1. hydroxylated (1$\bar{1}$02)-oriented α-Al$_{2}$O$_{3}$ slab with 4.1 singly coordinated and 4.1 bridging OH groups per nm², C atom (in C3H9Si; bonded to 3 H and Si; one of 3 alike) of reacted SiMe3Cl (split into C3H9Si (on O) and Cl (on Al)), coverage 0.82 per nm²: r²SCAN on r²SCAN+rVV10 geometries (remark: other products may be lower) Bader atomic charge q(C) in the electronic ground state -0.79 e, final-state Bader charge of C, including the core-hole charge -1.43 e, extra electrons in the adsorbate's Bader volumes with the core hole relative to the ground state (overestimate of charge transfer) 0.09, range of initial-state C 1s core-level shifts among like atoms (max − min) 0.17 eV
2. nickel monoaluminide (NiAl) (space group Pm$\bar{3}$m, no. 221), random substitution of nickel by molybdenum, 2.8 per 100 lattice sites, or 6% of the Ni sites: DFT-PBEsol minimum Mo–Mo nearest-neighbor distance 2.46 Å, smallest separation between any molybdenum atom and its nearest nickel neighbour 2.81 Å, smallest separation between any molybdenum atom and its nearest aluminum neighbour 2.48 Å, minimum Ni–Ni nearest-neighbor distance 2.76 Å, smallest separation between any nickel atom and its nearest aluminum neighbour 2.39 Å, minimum Al–Al nearest-neighbor distance 2.70 Å